Calculated properties

- monoclinic Co3F12Pd (C2/c, monoclinic): r2SCAN+U ρ 4.39 g/cm^3, energy relative to competing phases 23 meV/atom
- tetragonal IrO2 (iridium oxide) (P42/mnm, tetragonal): PBEsol ρ 11.81 g/cm^3, density of states at the Fermi level 0.46 per eV per atom; vs measured: density = 11.66 g/cm³ (tetragonal)
- hexagonal As2GdTeTh2 (P63/mmc, hexagonal): PBE ρ 8.82 g/cm^3, energy relative to competing phases 69 meV/atom, crystal binding energy relative to isolated atoms 5.44 eV atom⁻¹, density of states at the Fermi level 0.75 per eV per atom
- monoclinic AgF4Pd (P21/c, monoclinic): r2SCAN ρ 6.00 g/cm^3, energy relative to competing phases 4 meV/atom, crystal binding energy relative to isolated atoms 3.17 eV atom⁻¹